Computed values

Task: estimate the HSE06@PBE result for rhombohedral Ge5SiN8 (R-3m).
Answer: computed VBM–CBM gap 3.25 eV

Task: estimate the HSE06 result for trigonal cesium rubidium zirconium fluoride CsRbZrF6 (P-3m1) (ordering with P-3m1 symmetry, 100% of pairs unlike).
Answer: computed VBM–CBM gap 9.24 eV

Q: What does HSE06 give for tausonite (strontium titanium oxide) (uniaxial [111] strain of -4.5%)?
A: The computed VBM–CBM gap is 3.13 eV.
Measurements on unstrained SrTiO3 (Pm-3m) find a band gap of 3.2 eV (bulk).

Q: What does r2SCAN+D3(BJ) give for 2H-niobium(IV) selenide (P6_3/mmc) (-0.5% (0001) biaxial strain)?
A: The computed VBM–CBM gap is 0.00 eV.
As measured, unstrained NbSe2 (P63/mmc) has a band gap of 0 eV (a metal, no gap).